| Crystal | System | Method | Remark | Valence band maximum below the vacuum level [eV] |
|---|---|---|---|---|
| InSbSe2Te | ultrathin sheet | HSE | doubtful | 6.0 |
| BiSbSe2Te | sheet, two layers, turned 180°, Se over Se | PBE+D3(BJ) | - | 5.4 |
| CdBr2 | sheet, two layers, turned 180°, Br over Br | rev-vdW-DF2 | - | 7.3 |
| tungsten ditelluride (WTe2) | ultrathin sheet | r²SCAN | - | 4.8 |